Simulation summary

DFT-r2SCAN run on Gd2ZnGa3 in Cm finished: Ga 4s electron count per atom (filled states) = 1.1, occupied Ga 4s band center relative to the Fermi level = -6.91 eV, Ga 4p electron count per atom (filled states) = 2.4, occupied Ga 4p band center relative to the Fermi level = -2.88 eV